First-principles data

formula  space group  system  method  result
fluorite-type nickel disilicide  -  uniaxial [110] strain of -0.75%  MACE-MPA-0 (machine-learned potential)  energy relative to the unstrained cell 0.338 meV/atom; uniaxial stress, positive in tension -1.066 GPa
orthorhombic ZrTi₂Ba₃O₉  Cmmm  -2.4% (001) biaxial strain  PET-OMat-S+D3(BJ) (machine-learned potential)  energy relative to the unstrained cell 17.53 meV/atom; mean in-plane stress, positive in tension -9.110 GPa
zinc selenide  -  +1% (001) biaxial strain  RPBE  energy relative to the unstrained cell 0.983 meV/atom; mean in-plane stress, positive in tension 0.599 GPa
cubic AlPtMo₆  Pm-3  +3% strain along the [110] axis, no transverse cell relaxation  PET-OMat-S (machine-learned potential)  energy relative to the unstrained cell 13.36 meV/atom; uniaxial stress, positive in tension 8.995 GPa